We ran HSEsol on the (11-20) surface of NaNbSeS (space group P-6m2) (8.5 Å film) and found that its computed band gap is 0.5 eV.
When the (100) surface of SnPb2Ge3 (space group I-4m2) (6.7 Å film) is calculated with PBE, the computed band gap is 0.0 eV.